r2SCAN+rVV10 predicts that 68Ta2O5·18Nb2O5·14Al2O3 glass (remark: a learned potential made the glass) has a density of 6.60 g/cm³.
r2SCAN+rVV10 gives amorphous La50Zr40Hf10 oxide (remark: a learned potential made the glass) a density of 6.26 g/cm³.